Calculated properties

Formula; Symmetry; Theory; Remark; Energy of mixing from Al3Ag and Al3Au in the Pm-3m structure [meV/atom]
Al6AgAu; #123; PBEsol; doubtful: it includes the strain energy of another functional's geometry; 1.312
Al12Ag3Au; #229; PBE; doubtful: the cell and its end members may not have kept one structure; 0.515